First-principles data

## ordered Ag2CdSn0.25Si0.75Te2Se2 [C2]
r2SCAN results
ε_elec from r2SCAN: 8.63

## half-Heusler TiRhSb, (110) surface plane
r²SCAN+rVV10 results
E_surf: 1.92 J/m²